Calculated properties

a mean-field microkinetic model on r²SCAN+rVV10//rev-vdW-DF2 (worse than guessing on published processes) gives three-reactant thermal ALD of molybdenum on the Mo(110) facet, with a MoO2Cl2 dose, then a HI dose, then a H2 dose (doses: 10 Pa for 2 s then 100 Pa for 10 s then 100 Pa for 10 s, with 5 s purges) (remark: this model missed its lab check; saturation is unsure, as dense layers rebuild the surface; no growth of Mo, with solid MoO2 favoured; that may be false, as this functional puts deposition too far uphill) a net Mo growth per cycle at 200 °C of 0.00 atoms/nm².
a mean-field microkinetic model on optB88-vdW//rev-vdW-DF2 (worse than guessing on published processes) gives thermal (non-plasma) ALD of MoSi2 on the Mo/Si-terminated tetragonal MoSi2(110) surface, MoO2Br2 first, then Si2H6 (doses: 10 Pa for 2 s then 100 Pa for 10 s, with 5 s purges) (remark: this model missed its lab check; some by-products' volatility is assumed; no growth of MoSi2, with solid SiO2 favoured; that may be false, as this functional puts deposition too far uphill) a net Mo growth per cycle at 100 °C of 0.00 atoms/nm², a net Si growth per cycle at 100 °C of 0.00 atoms/nm², a net Mo growth per cycle at 300 °C of 0.00 atoms/nm², a net Si growth per cycle at 300 °C of 0.00 atoms/nm², a net Mo growth per cycle at 400 °C of 0.00 atoms/nm² and a net Si growth per cycle at 400 °C of 0.00 atoms/nm².